Computed values

TiCuAl2 (P4/mmm)
functional: PBEsol+DMFT
long-time d-shell moment in the paramagnet (maximum over sites): 0.176 μB
maximum short-time (τ = 0) d-shell moment: 1.675 μB
m*/m_band: 1.143

monoclinic ordered RuAl₁.₇₅In₁.₂₅ (Cm, No. 8)
functional: PBEsol+DMFT
long-time d-shell moment in the paramagnet (maximum over sites): 0.039 μB
maximum short-time (τ = 0) d-shell moment: 1.391 μB
m*/m_band: 1.062

InTiGa2 (P4/mmm)
functional: PBEsol+DMFT
long-time d-shell moment in the paramagnet (maximum over sites): 0.173 μB
maximum short-time (τ = 0) d-shell moment: 1.658 μB
m*/m_band: 1.145

hexagonal ordered W₀.₆Mo₀.₄C (P6̄m2, No. 187)
functional: PBEsol+DMFT
long-time d-shell moment in the paramagnet (maximum over sites): 0.017 μB
maximum short-time (τ = 0) d-shell moment: 1.703 μB
m*/m_band: 1.025

tetragonal Pd₂CoAgAs₂ (P4̄m2, No. 115)
functional: PBEsol+DMFT
long-time d-shell moment in the paramagnet (maximum over sites): 0.575 μB
maximum short-time (τ = 0) d-shell moment: 1.536 μB
m*/m_band: 1.515

monoclinic PdCo₄Ni (P2/m, No. 10)
functional: PBEsol+DMFT
long-time d-shell moment in the paramagnet (maximum over sites): 1.035 μB
maximum short-time (τ = 0) d-shell moment: 1.706 μB
m*/m_band: 2.633

hexagonal molybdenum ditelluride
functional: PBEsol+DMFT
long-time d-shell moment in the paramagnet (maximum over sites): 0.054 μB
maximum short-time (τ = 0) d-shell moment: 1.785 μB

tetragonal Ti₂Ta₂GeSi (P4mm, No. 99)
functional: PBEsol+DMFT
long-time d-shell moment in the paramagnet (maximum over sites): 0.214 μB
maximum short-time (τ = 0) d-shell moment: 1.649 μB
m*/m_band: 1.188